Calculated properties

Formula; Symmetry; System; Method; Remark; First-peak true stress of the perfect crystal in biaxial tension [GPa]; Engineering strain at the ideal biaxial strength [%]
Co; P63/mmc; in biaxial tension in (10-10), equal strains in the plane, free along its normal; DFT (r2SCAN); "not checked against measurements; the functionals may not fail in the same way; this functional wrongly puts hcp cobalt above fcc, which may make its peak early; in PBEsol an instability sets in before the peak; the crystal gives way abruptly"; 5.68; 2.2